[r2SCAN ΔSCF on r2SCAN+rVV10 geometries] surface-hydroxylated anatase TiO₂(001) (4.7 OH_t/nm²), surface Ti atom (bonded to 5 O, and to N of the adsorbate; 1.5 Å below the adsorbate-free surface's top heavy atom) beside intact adsorbed SiMe2(NMe2)2, adsorbate coverage of 0.78 per nm² (remark: its lab check passed, but had no case like this; the real surface's full reconstruction is left out; at best metastable, as a reacted form is lower; less sure, as electrons probably drifted into a level that the hole pulls down; less sure for a transition metal in a compound): Ti 2p3/2 chemical shift referenced to the substrate's own Ti 2p3/2 line = -0.31 eV, final-state contribution to the Ti 2p3/2 core-level shift relative to the substrate peak = -0.12 eV
[RPBE ΔSCF on r2SCAN+rVV10 geometries] bare TiN(100), surface Ti atom (bonded to 5 N, and to Cl of the adsorbate; level with the adsorbate-free surface's top heavy atom; one of 3 alike) beside intact adsorbed MoOCl4, coverage 0.86 per nm² (remark: its lab check passed, but had no case like this; partly dissociated, with a bond stretched by over 18%; may be in another magnetic state; may include a change of magnetic state): Ti 2p3/2 chemical shift referenced to the substrate's own Ti 2p3/2 line = -0.13 eV
[r2SCAN ΔSCF on r2SCAN+rVV10 geometries] clean (001) face of TiSi₂ in the C54 structure, surface Ti atom (bonded to 8 Si, and to F of the adsorbate; 0.2 Å above the adsorbate-free surface's top heavy atom) beside reacted CF (split into C (on Si and Ti) and F (on Ti)), adsorbate coverage of 0.64 per nm² (remark: its lab check passed, but had no case like this; the thin slab distorts; the surface is metastable, as it has a lower form; other products may be lower): Ti 2p3/2 chemical shift referenced to the substrate's own Ti 2p3/2 line = 1.14 eV, initial-state contribution to the substrate-referenced titanium 2p3/2 binding-energy shift = 1.33 eV, final-state contribution to the Ti 2p3/2 core-level shift relative to the substrate peak = -0.19 eV